Relaxed structures from a DFT study of a Ge dangling bond (backed by two Si and one Ge) near the interface of SiO2 on relaxed Si0.75Ge0.25(001)

They can include metastable forms and reference structures, such as a clean host or a free molecule. Learned potentials proposed many of the starting structures, and made any amorphous part.

A reaction's end (Ge24H5O73Si112, net moment 1 μB), relaxed in r2SCAN:
214
Lattice="10.9898 0 0 0 10.9898 0 0.0872 0.6446 30.3031" pbc="T T T"
H 2.729 8.337 0.05
O 10.589 5.286 0.156
O 10.913 0.406 0.281
O 5.259 9.116 0.441
O 3.483 10.948 0.38
Ge 6.583 1.203 0.546
Ge 1.72 7.318 0.558
Si 4.676 4.69 0.698
Si 6.554 6.253 0.719
Si 9.864 10.213 0.736
Si 0.945 1.566 0.843
Si 9.483 4.363 0.906
Si 5.75 8.214 1.725
Si 2.712 0.397 1.797
Si 5.569 2.894 1.939
Si 2.856 5.679 1.882
Si 0.083 8.502 1.903
Si 8.191 0.19 2.025
Si 10.795 2.965 2.209
Si 8.173 5.647 2.27
Si 4.189 7.078 3.23
Si 1.509 9.816 3.225
Si 4.124 1.593 3.265
Si 1.426 4.325 3.269
Si 9.664 7.142 3.306
Si 6.927 9.652 3.26
Si 9.497 1.529 3.477
Si 6.899 4.135 3.47
Si 2.827 8.435 4.624
Ge 5.48 11.081 4.593
Ge 0.035 0.117 4.659
Si 2.771 2.944 4.656
Ge 5.47 5.617 4.676
Ge 0.025 5.685 4.66
Si 8.308 8.429 4.716
Si 8.241 2.878 4.88
Ge 6.838 1.458 6.13
Ge 1.407 1.554 6.059
Si 4.099 4.268 6.095
Si 9.652 4.293 6.108
Ge 6.912 7.01 6.062
Ge 1.431 7.077 6.057
Si 4.13 9.757 6.061
Si 9.651 9.762 6.106
Si 2.758 5.646 7.448
Si 5.497 8.391 7.419
Si 2.774 11.124 7.435
Si 5.462 2.889 7.462
Si 11.005 2.912 7.451
Si 8.272 5.633 7.465
Si 11.007 8.404 7.468
Si 8.277 11.104 7.475
Si 4.105 1.518 8.81
Si 9.629 1.533 8.8
Si 6.893 4.235 8.794
Si 1.401 4.256 8.79
Si 4.116 7.034 8.79
Si 9.613 7.027 8.806
Si 6.892 9.716 8.777
Si 1.409 9.757 8.814
Ge 5.494 11.082 10.147
Si 2.762 2.904 10.159
Si 8.272 2.885 10.164
Ge 5.48 5.619 10.154
Ge 10.97 5.596 10.154
Si 2.763 8.384 10.187
Si 8.244 8.393 10.161
Ge 10.999 11.129 10.197
Ge 6.91 1.484 11.549
Si 4.1 4.244 11.549
Si 9.585 9.736 11.548
Ge 1.421 1.56 11.611
Si 9.618 4.222 11.566
Ge 1.362 6.985 11.576
Ge 6.871 7.024 11.571
Si 4.125 9.73 11.571
Si 5.487 2.873 12.86
Si 8.257 5.602 12.891
Si 10.898 8.349 12.907
Si 2.812 11.119 12.945
Si 10.993 2.924 12.992
Si 2.731 5.564 12.952
Si 5.462 8.378 12.97
Si 8.286 11.102 12.961
Si 1.336 9.722 14.148
Si 6.883 4.213 14.175
Si 4.206 1.538 14.293
Si 9.641 1.528 14.32
Si 9.554 6.943 14.311
Si 4.039 6.982 14.276
Si 6.906 9.716 14.294
Si 1.386 4.24 14.413
Ge 5.41 5.493 15.492
Si 8.256 2.954 15.581
Si 2.621 8.372 15.572
Si 2.744 2.76 15.716
Si 8.206 8.33 15.687
Ge 5.637 11.145 15.695
Ge 11.027 11.076 15.651
Ge 11.009 5.716 15.793
Ge 3.7 10.102 16.741
Si 1.961 0.788 16.87
Si 10.019 9.324 16.89
Si 7.117 1.561 17.027
Si 4.179 4.134 16.977
Si 0.82 7.699 16.963
Ge 9.616 4.198 17.117
O 5.219 7.394 17.251
Si 6.833 7.622 17.476
H 10.579 3.152 17.698
O 8.39 1.018 17.95
H 4.694 7.053 17.989
O 3.346 5.123 18.066
H 3.908 9.699 18.198
Si 5.438 2.589 18.254
O 7.399 6.327 18.276
O 9.682 9.806 18.448
O 1.817 0.751 18.544
O 6.861 8.926 18.454
O 1.092 7.597 18.61
O 4.372 1.415 18.702
Si 8.642 5.487 18.89
Si 8.966 11.087 19.146
O 0.921 5.104 19.236
Si 2.451 4.618 19.333
Si 2.93 1.531 19.433
O 2.42 3.04 19.38
O 9.758 6.548 19.428
Si 0.369 6.573 19.64
O 5.936 3.245 19.651
Si 6.718 9.439 19.964
O 7.689 10.714 20.086
O 10.013 0.827 20.165
O 8.064 4.684 20.184
O 5.194 9.838 20.378
Si 6.598 4.245 20.71
O 3.049 5.13 20.73
O 5.63 5.527 20.861
O 4.002 7.552 20.861
O 3.115 1.119 20.973
O 7.188 8.271 20.993
O 0.77 6.867 21.173
Si 4.196 6.034 21.379
Si 4.338 9.004 21.486
Si 10.334 11.381 21.698
O 2.952 9.704 21.89
O 9.905 9.827 21.85
O 0.901 0.477 22.102
O 6.728 3.469 22.108
Si 2.488 11.236 22.172
Si 6.838 8.186 22.576
O 9.476 1.271 22.743
Si 0.432 6.647 22.735
O 5.341 8.804 22.77
O 4.052 5.946 22.98
O 6.924 6.648 23.02
O 10.116 7.528 23.049
O 10.913 5.165 23.15
Si 9.538 9.006 23.186
O 7.934 9.023 23.416
O 3.057 0.617 23.629
Si 6.351 3.149 23.64
O 1.741 7.003 23.633
O 5.005 2.291 23.779
Si 9.073 1.877 24.185
O 7.52 2.242 24.245
Si 3.106 6.352 24.233
O 6.203 4.548 24.445
O 9.956 3.182 24.457
Si 10.063 4.777 24.478
Si 7.073 5.911 24.452
O 10.249 9.604 24.477
O 8.619 5.494 24.605
Si 3.979 1.426 24.673
O 2.801 5.025 25.091
O 3.897 7.401 25.176
O 9.296 0.851 25.399
O 3.031 2.45 25.479
O 6.506 6.947 25.569
O 10.877 5.207 25.799
Si 10.162 10.545 25.758
O 4.725 11.468 25.765
O 0.704 10.931 26.064
Si 3.172 3.893 26.172
Si 5.127 7.527 26.235
O 5.243 9.072 26.699
O 4.636 4.095 26.824
O 9.498 9.794 27.032
Si 4.524 10.484 27.051
O 2.936 10.265 27.268
O 2.204 3.951 27.442
Si 10.605 5.12 27.382
O 4.853 6.618 27.547
Si 1.497 10.939 27.466
O 9.105 5.632 27.725
O 1.548 1.47 27.952
O 10.765 3.591 27.95
Si 5.149 5.083 27.994
O 6.718 4.722 28.11
O 0.688 6.131 28.07
Si 1.252 3.001 28.314
Si 10.097 9.542 28.512
O 0.662 10.036 28.517
O 5.076 11.096 28.461
Si 7.963 5.427 28.846
O 10.112 8.001 28.945
O 4.44 4.877 29.436
Si 0.309 6.979 29.4
O 7.394 6.808 29.521
H 7.367 2.383 29.609
O 9.262 10.36 29.627
O 1.553 3.133 29.89
O 8.562 4.463 30.021
Si 5.052 11.22 30.098

A reaction's end (Ge24H5O73Si112, net moment 1 μB), relaxed in r2SCAN:
214
Lattice="10.9898 0 0 0 10.9898 0 0.0872 0.6446 30.3031" pbc="T T T"
H 2.735 8.367 0.032
O 10.656 5.251 0.157
O 10.911 0.402 0.291
O 5.29 9.146 0.407
O 3.508 10.97 0.369
Ge 6.598 1.233 0.525
Ge 1.731 7.345 0.547
Si 4.689 4.721 0.695
Si 6.566 6.284 0.706
Si 0.955 1.557 0.834
Si 9.861 10.219 0.762
Si 9.506 4.38 0.902
Si 5.764 8.254 1.706
Si 2.737 0.418 1.787
Si 5.591 2.929 1.931
Si 2.874 5.719 1.88
Si 0.105 8.526 1.912
Si 8.197 0.231 2.028
Si 10.82 2.983 2.196
Si 8.2 5.69 2.249
Si 4.205 7.129 3.222
Si 1.532 9.852 3.226
Si 4.14 1.636 3.255
Si 1.439 4.364 3.258
Si 9.679 7.18 3.308
Si 6.932 9.695 3.255
Si 9.512 1.569 3.474
Si 6.921 4.185 3.459
Ge 5.495 0.144 4.591
Si 2.792 2.999 4.646
Si 2.851 8.485 4.629
Ge 0.056 0.166 4.655
Ge 0.044 5.728 4.657
Ge 5.496 5.678 4.669
Si 8.327 8.484 4.707
Si 8.265 2.934 4.875
Ge 1.422 1.619 6.049
Ge 6.854 1.521 6.125
Si 4.117 4.333 6.084
Si 9.67 4.351 6.11
Ge 1.446 7.131 6.052
Ge 6.933 7.079 6.061
Si 4.147 9.822 6.066
Si 9.667 9.821 6.101
Si 2.791 0.215 7.431
Si 2.78 5.714 7.446
Si 5.528 8.472 7.425
Si 8.3 0.184 7.471
Si 0.042 2.979 7.453
Si 5.484 2.963 7.454
Si 8.295 5.704 7.463
Si 0.037 8.47 7.463
Si 4.117 1.611 8.806
Si 9.649 1.605 8.797
Si 1.419 4.333 8.797
Si 6.911 4.314 8.789
Si 4.145 7.111 8.778
Si 9.632 7.103 8.807
Si 1.427 9.836 8.802
Si 6.914 9.811 8.797
Si 2.793 3.003 10.174
Si 8.297 2.972 10.155
Ge 5.504 5.704 10.154
Ge 10.991 5.683 10.162
Si 2.806 8.483 10.162
Si 8.268 8.471 10.169
Ge 0.029 11.203 10.195
Ge 5.513 11.205 10.156
Ge 1.42 7.086 11.538
Ge 1.438 1.644 11.6
Ge 6.915 1.627 11.566
Si 9.62 4.315 11.568
Si 4.13 4.354 11.577
Ge 6.885 7.112 11.58
Si 4.157 9.83 11.563
Si 9.609 9.816 11.558
Si 5.54 3.044 12.932
Si 8.257 5.691 12.915
Si 10.973 8.419 12.886
Si 2.862 11.226 12.943
Si 8.258 11.184 12.934
Si 11.012 3.016 12.968
Si 2.767 5.71 12.96
Si 5.484 8.486 12.977
Si 1.334 9.874 14.095
Si 9.586 1.636 14.232
Si 4.252 1.65 14.294
Si 6.862 4.434 14.335
Si 9.618 7.024 14.264
Si 4.073 7.129 14.319
Si 6.913 9.803 14.324
Si 1.407 4.372 14.355
Ge 10.953 11.176 15.525
Si 2.816 2.978 15.635
Si 8.273 3.04 15.575
Si 8.319 8.421 15.64
Ge 5.631 11.231 15.746
Ge 5.466 5.845 15.766
Ge 11.011 5.764 15.772
Si 2.954 8.164 16.146
Si 1.786 1.102 16.655
Ge 3.506 10.388 16.716
Si 10.116 9.376 16.83
Si 7.132 1.652 17.016
Si 0.828 7.687 17.008
Ge 9.749 4.13 17.106
Si 4.182 4.295 17.076
Si 6.896 7.263 17.137
H 3.714 7.48 17.259
H 10.767 3.069 17.533
O 8.354 1.015 17.939
O 7.556 6.131 18.095
Si 5.434 2.663 18.229
O 3.264 5.032 18.247
O 6.331 8.395 18.211
O 1.542 1.065 18.276
O 4.335 1.481 18.422
O 9.739 9.812 18.377
O 1.006 7.462 18.641
O 3.22 10.347 18.595
Si 8.706 5.321 18.889
H 3.991 9.99 19.08
Si 8.851 10.971 19.075
Si 2.91 1.244 19.212
O 0.89 4.921 19.353
O 2.525 2.828 19.535
Si 2.414 4.383 19.486
O 9.746 6.395 19.524
O 5.893 3.063 19.734
Si 0.364 6.417 19.69
Si 6.532 9.03 19.689
O 7.506 10.307 19.691
O 8.002 4.559 20.134
O 9.729 0.722 20.224
O 5.069 9.531 20.238
Si 6.561 4.128 20.727
O 3.168 0.806 20.762
O 7.078 7.969 20.791
O 2.955 4.909 20.914
O 5.552 5.382 20.851
O 3.835 7.349 20.891
O 0.785 6.792 21.196
Si 4.125 5.855 21.429
Si 4.237 8.797 21.457
Si 10.298 11.29 21.687
O 9.955 9.72 21.844
O 2.917 9.563 21.944
O 0.898 11.423 21.915
Si 2.482 11.135 22.046
O 6.774 3.412 22.147
Si 6.811 7.984 22.399
O 5.334 8.623 22.652
O 9.525 1.141 22.826
Si 0.457 6.572 22.753
O 6.937 6.483 22.948
O 4.099 5.847 23.042
O 10.148 7.452 23.091
Si 9.497 8.902 23.149
O 10.932 5.092 23.164
O 7.887 8.884 23.184
O 3.019 0.636 23.492
O 1.766 6.936 23.638
Si 6.375 3.066 23.668
O 5.01 2.237 23.765
Si 9.086 1.803 24.232
O 7.517 2.112 24.259
Si 3.125 6.301 24.255
Si 7.08 5.844 24.429
O 9.918 3.146 24.462
O 6.253 4.454 24.498
Si 10.062 4.735 24.486
O 10.018 9.532 24.508
Si 3.934 1.375 24.599
O 8.636 5.482 24.616
O 2.818 5.001 25.144
O 3.89 7.397 25.166
O 3.017 2.407 25.437
O 9.351 0.847 25.496
O 6.496 6.928 25.495
O 4.637 11.381 25.694
O 10.883 5.163 25.805
Si 10.106 10.457 25.791
O 0.693 10.7 26.036
Si 3.173 3.827 26.177
Si 5.134 7.504 26.203
O 5.237 9.042 26.704
O 4.625 4.01 26.865
Si 4.498 10.454 27.03
O 9.442 9.747 27.088
O 2.921 10.236 27.32
O 2.175 3.879 27.421
Si 10.601 5.123 27.385
Si 1.453 10.858 27.45
O 4.87 6.568 27.497
O 9.102 5.652 27.717
O 1.399 1.417 27.847
O 10.732 3.604 27.983
Si 5.153 5.047 27.987
O 6.727 4.703 28.112
O 0.688 6.146 28.054
Si 1.202 2.946 28.282
O 5.076 11.111 28.418
O 0.63 9.995 28.545
Si 10.063 9.51 28.559
Si 7.96 5.44 28.836
O 10.086 7.973 29.011
O 4.448 4.896 29.439
Si 0.325 6.973 29.403
O 7.378 6.822 29.498
H 7.399 2.417 29.601
O 9.24 10.344 29.671
O 1.573 3.054 29.844
O 8.57 4.497 30.023
Si 5.068 11.245 30.059

A reaction's end (Ge24H5O73Si112, net moment 1 μB), relaxed in r2SCAN:
214
Lattice="10.9898 0 0 0 10.9898 0 0.0872 0.6446 30.3031" pbc="T T T"
H 2.731 8.348 0.027
O 10.628 5.256 0.13
O 10.915 0.395 0.289
O 5.287 9.131 0.42
O 3.503 10.961 0.376
Ge 6.599 1.223 0.546
Ge 1.727 7.328 0.551
Si 4.691 4.713 0.704
Si 6.57 6.272 0.716
Si 0.954 1.551 0.845
Si 9.866 10.212 0.767
Si 9.504 4.37 0.901
Si 5.765 8.239 1.721
Si 2.733 0.406 1.8
Si 5.584 2.918 1.944
Si 2.872 5.704 1.888
Si 0.102 8.512 1.917
Si 8.201 0.215 2.041
Si 10.818 2.976 2.204
Si 8.199 5.67 2.26
Si 4.204 7.114 3.23
Si 1.531 9.837 3.232
Si 4.136 1.619 3.268
Si 1.44 4.349 3.271
Si 9.679 7.163 3.316
Si 6.935 9.677 3.267
Si 9.513 1.557 3.486
Si 6.918 4.167 3.472
Ge 5.491 0.121 4.599
Si 2.847 8.464 4.631
Ge 0.051 0.143 4.664
Si 2.787 2.977 4.658
Ge 0.041 5.71 4.668
Ge 5.489 5.656 4.681
Si 8.325 8.46 4.718
Si 8.26 2.913 4.884
Ge 6.852 1.498 6.136
Ge 1.42 1.593 6.066
Si 4.111 4.304 6.1
Si 9.665 4.327 6.12
Ge 1.449 7.111 6.065
Ge 6.932 7.056 6.076
Si 4.141 9.792 6.07
Si 9.662 9.794 6.114
Si 2.79 0.174 7.438
Si 5.512 8.444 7.431
Si 5.475 2.931 7.464
Si 0.029 2.952 7.46
Si 2.774 5.682 7.455
Si 8.29 5.67 7.472
Si 0.027 8.439 7.471
Si 8.293 11.143 7.48
Si 4.112 1.57 8.813
Si 9.638 1.578 8.806
Si 1.416 4.296 8.803
Si 6.91 4.275 8.797
Si 4.133 7.082 8.787
Si 9.624 7.073 8.813
Si 1.426 9.793 8.81
Si 6.902 9.779 8.797
Si 8.25 8.435 10.148
Si 8.286 2.937 10.164
Si 2.777 2.952 10.16
Ge 10.978 5.64 10.165
Ge 5.488 5.656 10.151
Si 2.793 8.437 10.169
Ge 5.504 11.162 10.17
Ge 11.007 11.164 10.183
Si 9.581 9.78 11.528
Ge 1.423 1.61 11.598
Ge 6.912 1.592 11.59
Si 4.116 4.282 11.561
Si 9.609 4.272 11.58
Ge 1.407 7.037 11.559
Ge 6.884 7.069 11.565
Si 4.14 9.782 11.57
Si 10.91 8.386 12.845
Si 5.515 3.004 12.942
Si 2.755 5.604 12.941
Si 8.244 5.646 12.904
Si 8.28 11.146 12.935
Si 2.829 11.176 12.924
Si 10.992 2.969 12.972
Si 5.463 8.419 12.952
Si 1.311 9.788 14.079
Si 4.21 1.597 14.295
Si 9.601 1.593 14.279
Si 6.842 4.409 14.336
Si 4.056 7.029 14.272
Si 9.599 6.986 14.254
Si 6.927 9.729 14.27
Si 1.405 4.282 14.379
Si 2.549 8.363 15.473
Si 8.246 3.012 15.592
Si 8.297 8.377 15.633
Ge 10.996 11.141 15.574
Si 2.791 2.878 15.709
Ge 5.673 11.173 15.674
Ge 10.997 5.708 15.754
Ge 5.443 5.819 15.781
Ge 3.577 10.208 16.491
Si 1.883 0.931 16.779
Si 10.082 9.346 16.815
Si 0.801 7.672 16.915
Si 7.105 1.592 17.015
Ge 9.716 4.124 17.13
Si 4.188 4.24 17.069
Si 6.865 7.259 17.144
H 10.732 3.073 17.599
O 8.352 0.983 17.928
O 7.515 6.136 18.124
O 3.299 5.103 18.204
O 6.309 8.4 18.237
Si 5.426 2.595 18.26
O 1.751 0.779 18.442
O 3.372 9.516 18.378
O 9.736 9.773 18.383
H 2.808 8.737 18.524
O 4.311 1.421 18.617
O 1.116 7.588 18.584
Si 8.72 5.388 18.892
H 4.104 9.556 19.054
Si 8.871 10.955 19.064
O 0.88 5.098 19.297
Si 2.875 1.495 19.369
O 2.322 2.985 19.441
Si 2.388 4.56 19.428
O 9.753 6.546 19.425
Si 0.363 6.59 19.642
O 5.98 3.099 19.705
Si 6.549 9.048 19.7
O 7.528 10.315 19.716
O 9.764 0.723 20.196
O 8.054 4.662 20.191
O 5.077 9.588 20.242
Si 6.602 4.176 20.722
O 5.555 5.407 20.822
O 7.061 7.997 20.823
O 3.127 0.979 20.868
O 2.959 4.991 20.868
O 3.867 7.413 20.914
O 0.764 6.926 21.165
Si 4.15 5.899 21.424
Si 4.262 8.865 21.489
Si 10.28 11.299 21.68
O 9.944 9.725 21.825
O 2.926 9.644 21.9
O 0.875 11.442 21.962
O 6.767 3.452 22.144
Si 2.459 11.194 22.112
Si 6.813 8.027 22.433
Si 0.478 6.638 22.732
O 5.348 8.707 22.683
O 9.472 1.141 22.795
O 4.105 5.848 23.03
O 6.897 6.521 22.962
O 10.966 5.151 23.128
O 10.174 7.5 23.125
O 7.9 8.909 23.214
Si 9.51 8.943 23.163
O 3.013 0.64 23.556
O 1.809 6.985 23.592
Si 6.372 3.095 23.666
O 5.007 2.256 23.758
Si 9.084 1.837 24.204
Si 3.14 6.322 24.25
O 7.515 2.143 24.257
O 9.928 3.182 24.347
Si 10.079 4.768 24.441
Si 7.086 5.867 24.437
O 6.255 4.48 24.501
O 10.045 9.618 24.488
Si 3.949 1.409 24.636
O 8.647 5.509 24.563
O 2.798 5.035 25.139
O 3.926 7.408 25.149
O 3.022 2.452 25.439
O 9.384 0.916 25.484
O 6.523 6.947 25.513
O 4.664 11.428 25.726
O 10.876 5.156 25.782
Si 10.13 10.522 25.791
O 0.717 10.753 26.032
Si 3.169 3.87 26.186
Si 5.155 7.524 26.213
O 5.257 9.068 26.687
O 4.628 4.061 26.846
Si 4.517 10.472 27.048
O 9.459 9.8 27.074
O 2.937 10.237 27.3
O 2.185 3.908 27.438
Si 10.598 5.115 27.371
O 4.879 6.597 27.506
Si 1.478 10.879 27.452
O 9.098 5.634 27.701
O 1.456 1.437 27.852
O 10.743 3.591 27.953
Si 5.159 5.071 27.995
O 0.683 6.139 28.035
O 6.727 4.711 28.103
Si 1.216 2.959 28.293
O 5.083 11.11 28.439
Si 10.076 9.528 28.547
O 0.644 10.014 28.532
Si 7.966 5.431 28.839
O 10.101 7.982 28.956
O 4.449 4.904 29.437
Si 0.323 6.973 29.387
O 7.389 6.813 29.503
H 7.388 2.397 29.609
O 9.251 10.343 29.666
O 1.562 3.066 29.856
O 8.573 4.479 30.016
Si 5.07 11.237 30.087

A reaction's end (Ge24H5O73Si112, net moment 1 μB), relaxed in r2SCAN:
214
Lattice="10.9898 0 0 0 10.9898 0 0.0872 0.6446 30.3031" pbc="T T T"
H 2.73 8.346 0.035
O 10.639 5.246 0.135
O 10.913 0.372 0.301
O 5.285 9.125 0.432
O 3.507 10.954 0.381
Ge 6.604 1.209 0.542
Ge 1.726 7.32 0.545
Si 4.691 4.707 0.699
Si 6.568 6.267 0.717
Si 0.951 1.536 0.832
Si 9.863 10.194 0.784
Si 9.504 4.365 0.894
Si 5.769 8.231 1.726
Si 2.734 0.404 1.798
Si 5.591 2.91 1.935
Si 2.874 5.699 1.886
Si 0.109 8.499 1.923
Si 8.202 0.208 2.049
Si 10.821 2.967 2.192
Si 8.203 5.665 2.256
Si 4.208 7.103 3.233
Si 1.536 9.829 3.234
Si 4.145 1.612 3.263
Si 1.444 4.338 3.264
Si 9.685 7.151 3.318
Si 6.939 9.669 3.272
Si 9.522 1.551 3.484
Si 6.925 4.16 3.466
Ge 5.501 0.118 4.601
Si 2.856 8.459 4.638
Ge 0.064 0.141 4.667
Si 2.798 2.97 4.656
Ge 5.501 5.65 4.681
Ge 0.051 5.7 4.667
Si 8.335 8.454 4.721
Si 8.271 2.91 4.884
Ge 6.865 1.49 6.133
Ge 1.437 1.585 6.067
Si 4.126 4.298 6.097
Si 9.68 4.321 6.12
Ge 6.945 7.046 6.076
Ge 1.457 7.1 6.062
Si 4.159 9.789 6.072
Si 9.678 9.789 6.114
Si 2.811 0.174 7.446
Si 5.537 8.441 7.434
Si 0.05 2.948 7.463
Si 5.495 2.926 7.467
Si 2.79 5.68 7.457
Si 8.308 5.67 7.478
Si 0.05 8.435 7.476
Si 8.309 11.142 7.482
Si 4.138 1.565 8.825
Si 9.662 1.57 8.806
Si 1.43 4.298 8.811
Si 6.928 4.273 8.802
Si 4.161 7.072 8.786
Si 9.649 7.066 8.825
Si 1.448 9.792 8.815
Si 6.923 9.776 8.807
Si 8.314 2.933 10.174
Si 2.802 2.956 10.179
Ge 11.006 5.643 10.189
Ge 5.52 5.663 10.159
Si 2.821 8.429 10.179
Si 8.28 8.439 10.174
Ge 0.051 11.17 10.192
Ge 5.538 11.164 10.19
Si 9.634 9.783 11.546
Ge 1.453 1.604 11.612
Ge 6.95 1.587 11.607
Si 4.147 4.3 11.57
Si 9.639 4.265 11.598
Ge 1.441 7.032 11.576
Ge 6.91 7.064 11.582
Si 4.169 9.779 11.579
Si 5.547 3.01 12.945
Si 8.274 5.646 12.935
Si 10.979 8.399 12.879
Si 2.849 11.17 12.942
Si 0.042 2.966 13.006
Si 2.789 5.618 12.981
Si 5.5 8.418 12.976
Si 8.339 11.158 12.959
Si 1.376 9.783 14.152
Si 4.246 1.588 14.279
Si 9.658 1.592 14.335
Si 9.664 6.979 14.259
Si 4.079 7.051 14.32
Si 6.99 9.729 14.268
Si 1.441 4.277 14.422
Si 6.86 4.405 14.356
Si 8.281 3.025 15.622
Si 2.648 8.423 15.582
Si 8.355 8.358 15.626
Ge 0.067 11.135 15.65
Ge 5.721 11.191 15.619
Si 2.814 2.813 15.724
Ge 0.063 5.733 15.8
Ge 5.464 5.82 15.804
Ge 3.771 10.192 16.63
Si 2.014 0.815 16.835
Si 10.094 9.339 16.869
Si 7.117 1.586 17.004
Si 0.869 7.709 16.971
Si 4.19 4.195 17.055
Si 6.887 7.283 17.137
Ge 9.72 4.169 17.168
H 10.716 3.105 17.647
O 8.342 0.971 17.937
O 4.119 7.388 17.978
O 6.518 8.556 18.128
O 3.185 4.92 18.208
O 7.475 6.158 18.157
Si 5.465 2.621 18.261
H 3.581 6.634 18.257
O 9.665 9.751 18.419
O 1.859 0.618 18.503
O 1.125 7.548 18.621
H 3.916 8.1 18.593
O 4.314 1.532 18.695
Si 8.699 5.444 18.928
Si 8.82 10.953 19.104
Si 2.881 1.463 19.436
O 0.812 5.071 19.361
O 9.737 6.601 19.436
O 2.12 2.871 19.5
Si 2.281 4.439 19.472
Si 6.492 9.101 19.644
O 6.098 3.142 19.659
Si 0.344 6.591 19.671
O 7.461 10.386 19.794
O 4.962 9.504 20.091
O 9.747 0.72 20.214
O 8.065 4.75 20.26
Si 6.614 4.21 20.735
O 7.002 7.996 20.734
O 5.511 5.39 20.83
O 3.184 1.002 20.943
O 2.944 4.88 20.869
O 3.749 7.35 20.91
O 0.747 6.925 21.193
Si 4.09 5.854 21.421
Si 4.188 8.835 21.371
Si 10.285 11.308 21.693
O 2.872 9.624 21.85
O 9.971 9.733 21.853
O 0.882 0.485 21.959
O 6.757 3.447 22.14
Si 2.459 11.174 22.125
Si 6.753 8.025 22.34
O 5.282 8.692 22.574
O 9.477 1.14 22.821
Si 0.44 6.646 22.751
O 6.857 6.531 22.922
O 4.046 5.815 23.029
O 10.932 5.151 23.127
O 10.13 7.5 23.14
O 7.841 8.915 23.116
Si 9.449 8.939 23.149
O 3.009 0.575 23.59
O 1.762 6.985 23.628
Si 6.355 3.091 23.659
O 4.998 2.237 23.75
Si 9.072 1.839 24.22
O 7.503 2.153 24.266
Si 3.103 6.316 24.251
O 9.914 3.186 24.375
Si 10.044 4.774 24.435
Si 7.049 5.876 24.393
O 6.218 4.486 24.478
O 8.607 5.506 24.538
O 9.892 9.591 24.521
Si 3.945 1.388 24.632
O 3.901 7.401 25.142
O 2.774 5.033 25.156
O 3.016 2.439 25.427
O 9.372 0.927 25.511
O 6.499 6.951 25.484
O 4.671 11.433 25.74
O 10.839 5.183 25.775
Si 10.068 10.503 25.801
O 0.67 10.673 26.014
Si 3.155 3.855 26.178
Si 5.135 7.518 26.194
O 5.228 9.057 26.689
O 4.612 4.043 26.852
Si 4.5 10.466 27.044
O 9.409 9.807 27.108
O 2.915 10.255 27.293
O 2.166 3.882 27.428
Si 10.579 5.127 27.36
Si 1.437 10.856 27.424
O 4.873 6.587 27.491
O 9.083 5.651 27.705
O 1.368 1.421 27.801
O 10.716 3.605 27.948
Si 5.146 5.064 27.985
O 0.673 6.142 28.03
O 6.715 4.702 28.11
Si 1.18 2.942 28.265
O 5.071 11.09 28.444
O 0.625 10 28.532
Si 10.055 9.52 28.561
Si 7.953 5.431 28.836
O 10.086 7.974 28.977
O 4.44 4.909 29.435
Si 0.316 6.967 29.384
O 7.377 6.811 29.505
H 7.406 2.385 29.614
O 9.237 10.324 29.695
O 1.546 3.027 29.828
O 8.567 4.481 30.014
Si 5.069 11.224 30.084
